Calculations on the (1 0 1) facet of tetragonal Ti5Mn4Fe (space group P4/mmm) (11.5 Å thick film) with GGA-PBEsol yield a D(E) averaged from about 0.2 eV below to about 0.2 eV above EF of 0.955 states/eV per atom, a spin polarization P close to the Fermi level of -18.39 % and a largest single-site spin moment (m_max) of 3.354 μB.
With HISS, we obtain for the (0 1 0) facet of monoclinic CuAlSeTe (space group Cc) (4.1 Å thick film) an ionization potential of 6.65 eV.
With LDA, we obtain for tetragonal Ru2Al3 (space group I4/mmm) a D(E) averaged from about 0.2 eV below to about 0.2 eV above EF of 0.277 states/eV per atom.
With HSE06, we obtain for the (10-10) facet of trigonal Co5Pd (space group P-3m1) (13.1 Å thick film) (remark: doubtful: the cells may be in different spin or electronic states, so their differences needn't come from the stated change) a total magnetic moment per atom of 1.71 Bohr magnetons per atom.
With SG4, we obtain for the (10-10) facet of hexagonal Sc3Pt2Ag3 (space group P-62m) (12.5 Å thick film) a D(E) averaged from about 0.2 eV below to about 0.2 eV above EF of 0.653 states/eV per atom.
With GGA-PBEsol, we obtain for a neutral Ti vacancy in TiV2NiSi2 (space group R-3m) (24-atom cell) a D(E) averaged from about 0.4 eV below to about 0.4 eV above EF of 1.208 states/eV per atom.
Calculations on tetragonal Au5Cu4 (space group I4/mmm) with OFR2 (remark: doubtful: it includes the strain energy of another functional's geometry) yield a formation energy of -0.03 eV/atom.
With PET-MAD-S 1.6 (machine-learned potential), we obtain for tetragonal FrNa2AsS4 (space group I-42m) a wavenumber of the lowest-lying optical phonon at the Brillouin zone centre (negative if imaginary) of 30.49 cm⁻¹.
With GGA-PBEsol, we obtain for the (11-20) surface of BaIrGaO6 (space group P312) (5.2 Å film) a computed smallest direct gap of 0.899 eV.
Calculations on a neutral Si-on-Ge antisite (site 5 of 5) in Sn4SiGe5 (space group Cm) (30-atom cell) with LDA yield a D(E) averaged from about 0.4 eV below to about 0.4 eV above EF of 0.070 states/eV per atom.
With HSE06, we obtain for O-site Ge (site 2 of 5) in beta-MgMoO4 (1 in every 32 substituted) (remark: doubtful: two programs disagree under PBEsol) a largest single-site spin moment (m_max) of 0.440 μB.
Calculations on rhombohedral Al6N5P (space group R3) with LAK yield an E_onset (α = 10 μm⁻¹) of 4.960 eV, an optical reflectance for 589 nm light of 14.71 %, a 589 nm refractive index of 2.244, an imaginary refractive index (589 nm) of 0.000, a 193 nm refractive index of 2.803 and an imaginary refractive index (193 nm) of 0.849.
Calculations on a two-dimensional (2D) nanosheet of YInI6 with r2SCAN+D3(BJ) yield a computed width of the largest electronic gap close to EF of 2.245 eV and a computed HOMO-LUMO energy gap ΔEHL of 2.245 eV.
Calculations on a neutral Nb vacancy in TiSi2NbC4 (space group P3m1) (32-atom cell) with optB88-vdW yield a D(E) averaged from about 0.4 eV below to about 0.4 eV above EF of 0.181 states/eV per atom.
With r²SCAN, we obtain for Nb5Mo4 (space group I4/mmm) a formation energy of -0.11 eV/atom.
With r2SCAN+SOC, we obtain for the (010) surface of YTaN2 (space group Pnma) (6.4 Å film) a computed band gap Eg of 0.00 eV.
With r²SCAN, we obtain for Co-site Ni (site 2 of 3) in monoclinic LuCo3 (space group C2/m) (1 in every 27 substituted) a D(E) averaged from about 0.4 eV below to about 0.4 eV above EF of 0.828 states/eV per atom, a spin polarization P close to the Fermi level of -56.16 %, a total spin magnetic moment of the cell of 36.75 μB and a largest single-site spin moment (m_max) of 1.834 μB.
Calculations on B-site Al (6-fold site) in hexagonal IrB3 (space group P63/mmc) (1 in every 54 substituted) with r2SCAN+D3(BJ) yield a substitution energy E_sub of 2.14 eV.
With PET-OMat-S (machine-learned potential), we obtain for trigonal KLiMnCl6 (space group P312) a bulk modulus K of 14 GPa.
With rev-vdW-DF2, we obtain for a neutral Ge-on-V antisite (6-fold site) in V5GaGe2 (space group C2/c) (32-atom cell) a D(E) averaged from about 0.4 eV below to about 0.4 eV above EF of 0.827 states/eV per atom.
With optB88-vdW, we obtain for the (0 1 0) facet of double perovskite Sr2LuBiO6 (11.9 Å thick film) a conduction band minimum below the vacuum level of 4.51 eV.
Calculations on a neutral N self-interstitial in tetragonal Ca4Pd2N (space group I4/mmm) (simulation box of 35 atoms) with EV93 yield a D(E) averaged from about 0.4 eV below to about 0.4 eV above EF of 0.360 states/eV per atom.
With r²SCAN, we obtain for a neutral vacancy on the O sublattice (next to 4 Cu) in cubic Cu5ZnO8 (space group F-43m) (relative to the pure elements, supercell of 28 atoms) a formation enthalpy of 1.13 eV.
Calculations on the (1 1 1) facet of cubic Ni2B (space group Fm-3m) (8.3 Å thick film) with vdW-DF2 (remark: doubtful: it includes the strain energy of another functional's geometry) yield a γ_surf of 1.38 J/m2.